- F6 Ho1 Na1 Rb2 [I4/m], Ho-site Y, 1/4 substitution: PBEsol0 theoretical largest eigenvalue gap in the neighborhood of the Fermi level 8.124 eV, theoretical HOMO-LUMO energy gap ΔEHL 8.124 eV, total magnetization of the cell 12 μB, largest local magnetic moment (spin contribution) 3.927 μB
- S1 Sn3 Zr5 [P63/mcm], neutral Zr monovacancy (17-fold site), 36-atom host supercell: r2SCAN+SOC DOS near EF (about ±0.4 eV) 0.469 states/eV per atom
- Ge2 Ru1 V5 [P-4m2], Ru-site Fe, 1/4 substitution: OFR2 (remark: doubtful: it includes the strain energy of another functional's geometry) substitutional energy 0.65 eV
- Mn2Co [I41/amd], (001) surface, 20.8 Å film: MACE-MPA-0 (machine-learned potential) (remark: not the ground state) specific surface energy 2.34 J/m2
- Al1 Ga2 In1 N1 P3 [Cm]: PBEsol formation enthalpy -0.31 eV per atom
- Fe1 Ir2 [P-3m1]: HSE06 DOS near EF (about ±0.4 eV) 0.706 states/eV per atom, spin polarization P close to the Fermi level -4.20 %, largest local magnetic moment (spin contribution) 3.429 μB
- Rb2PdHg2Cl8 [C2/m], neutral Pd-on-Hg antisite, 26-atom cell, from the pure elements: r2SCAN+D3(BJ) energy of formation 0.92 eV
- Fr2 Pd1 Se2 [Immm], neutral Pd self-interstitial, 40-atom host supercell: HSE06 theoretical largest eigenvalue gap in the neighborhood of the Fermi level 1.569 eV, theoretical HOMO-LUMO energy gap ΔEHL 1.569 eV
- In1 Mo1 Pd6 [P4/mmm]: r²SCAN a 3.945 Å, length of lattice vector c 7.933 Å
- Ge2 O8 Si1 Ti1 [Pmmm]: SCAN+rVV10 (remark: doubtful: it includes the strain energy of another functional's geometry) formation enthalpy -2.54 eV per atom
- ordered In0.25Al0.75P0.5As0.5 [Pm], neutral P self-interstitial, 32-atom host supercell: mBJ theoretical HOMO-LUMO energy gap ΔEHL 0.000 eV
- Pt1 Se2 [Pa-3]: HSE06 formation enthalpy -0.18 eV per atom
- ordered Cs0.5Rb0.5HBrCl [C2]: vdW-DF-cx bulk modulus B 13 GPa
- Bi1 S6 Sb2 Sc1 [Cm]: r²SCAN (remark: doubtful: it includes the strain energy of another functional's geometry) formation enthalpy -0.70 eV per atom
- Br1 Na1 O2 [P21/c], (010) surface, d_slab = 5.7 Å: HISS valence band maximum below the vacuum level 5.96 eV
- As2 In1 Sr2 [Cmc21]: r²SCAN (remark: doubtful) DOS near EF (about ±0.2 eV) 0.301 states/eV per atom
- Hf1 Ni1 Rh1 Sn1 [F-43m]: SevenNet-0 (machine-learned potential) elastic constant C11 128.6 GPa, elastic constant C12 153.0 GPa, elastic constant C44 -17.54 GPa
- Ag2 Al2 Sr1 [P4/nmm]: HSE12s theoretical bandgap energy 0.00 eV
- In1 Pd14 Zr1 [P4/mmm], neutral Pd monovacancy (site 2 of 5), 32-atom host supercell: TM DOS near EF (about ±0.4 eV) 1.042 states/eV per atom
- Al1 Fe2 Ti1 [Fm-3m]: mTASK (remark: doubtful) DOS near EF (about ±0.4 eV) 0.770 states/eV per atom, spin polarization P close to the Fermi level -49.80 %, largest local magnetic moment (spin contribution) 2.466 μB
- F6 Fe1 Li1 Ra1 [P312], (11-20) surface, d_slab = 5.3 Å: r²SCAN specific surface energy 0.42 J/m2
- Ag1 Al2 Au2 La1 [P-3m1], neutral C in an interstitial position, 24-atom host supercell: BEEF-vdW DOS near EF (about ±0.4 eV) 0.433 states/eV per atom
- Hf1 Nb1 Pd1 [P4/nmm], (100) surface, d_slab = 8.5 Å: BEEF-vdW work function φ 3.87 eV
- In1 S1 Se1 Zr1 [R3m], (11-20) surface, d_slab = 5.4 Å: LDA DOS near EF (about ±0.2 eV) 0.383 states/eV per atom
- Ag2 Ca1 Sn1 [Pmmn], (001) surface, d_slab = 10.6 Å: r²SCAN work function φ 3.22 eV
- Sn5Si4Ge [Cm]: AM05 (remark: doubtful: it includes the strain energy of another functional's geometry) E_mix (ref. SnGe and SnSi, both Cm) 7.914 meV/atom
- Au1 La1 Sn1 [P63mc]: HSE06 (remark: doubtful: it includes the strain energy of another functional's geometry) formation enthalpy -0.96 eV per atom
- Mg1 Ni2 [Fd-3m], Ni-site Ag, 1/16 substitution: LDA DOS near EF (about ±0.4 eV) 0.864 states/eV per atom
- Ag3 Au1 Pd4 V4 [C2]: WC (remark: doubtful: the run may have ended in a false, metastable or unconverged electronic or spin state) largest local magnetic moment (spin contribution) 0.002 μB
- Ag1 O2 Tl1 [R-3m], Ag-site Au, 11.1% Au substitution: HSE06 DOS near EF (about ±0.4 eV) 0.084 states/eV per atom
- Bi1 Pd5 Se2, Bi-site In in a sheet, 1/4 substitution: optB88-vdW (remark: doubtful: it includes the strain energy of another functional's geometry) substitutional energy -1.53 eV
- Ca1 Fe1 Ni1 Si2 [I-4m2], (100) surface, d_slab = 5.8 Å: PBEsol+SOC (remark: doubtful: it includes the strain energy of another functional's geometry) specific surface energy 1.86 J/m2